Computed values

- Sc2SSe2 [Immm]: GGA-PBEsol V/N 22.3 Å³/atom
- Ag2ScGe [P4/mmm]: MS0 V/N 17.9 Å³/atom
- trigonal ordered Cd$_{0.5}$Mg$_{0.5}$S$_{0.5}$Se$_{0.5}$ [P3m1]: PBEsol+D3(BJ) V/N 24.5 Å³/atom
- hexagonal Ba$_2$Ga$_3$Si [P6/mmm]: GGA-PBEsol V/N 26.8 Å³/atom